First-principles data

According to LDA, a substitutional Si impurity at the Ga site (Si_{Ga}) in tetragonal SnGaMg5 in P4/mmm (site fraction 1/8) (remark: doubtful) has a density of states within about 0.4 eV of the Fermi energy of 0.281 states/eV per atom.

At the PBEsol level, orthorhombic Ti4Zr3As4 in Immm shows a density of states within about 0.4 eV of the Fermi energy of 0.668 states/eV per atom.

At the PBEsol level, a neutral Mo antisite on the Co site (Mo_{Co}) (site 1 of 6) in orthorhombic Co12Mo2WNb in Imm2 (supercell size: 32 atoms) shows a density of states within about 0.4 eV of the Fermi energy of 0.965 states/eV per atom, a spin polarisation in the vicinity of the Fermi level of -0.72 %, a total spin moment ms of the cell of 1.911 μB and a maximum local spin moment of 0.170 μB.

At the HSE06 level, trigonal Ga3N2As in P3m1 shows a density of states within about 0.4 eV of the Fermi energy of 0.061 states/eV per atom.

At the PBEsol level, monoclinic ordered SrPd2In0.5Ga0.5 in C2/c shows a density of states within about 0.4 eV of the Fermi energy of 0.373 states/eV per atom and a mixing enthalpy with respect to Pmmn SrPd2In and Pmmn SrPd2Ga of 1.425 meV/atom.

At the PBEsol level, a substitutional Zn impurity at the Cu site (Zn_{Cu}) in orthorhombic In4CuAg in Fmmm (site fraction 1/4) (remark: doubtful: the average over energy may be far from the value at the Fermi level itself, and can even change the other way) shows a density of states within about 0.4 eV of the Fermi energy of 0.346 states/eV per atom.

According to AM05, a substitutional La impurity at the Hf site (La_{Hf}) in orthorhombic HfInCuO4 in Pmc21 (site fraction 1/4) has a density of states within about 0.4 eV of the Fermi energy of 0.190 states/eV per atom.

According to optB88-vdW, a neutral Ir vacancy defect (Vac_{Ir}) (site 3 of 3) in orthorhombic Rh3Ir5 in Cmmm (supercell size: 32 atoms) has a density of states within about 0.4 eV of the Fermi energy of 1.103 states/eV per atom.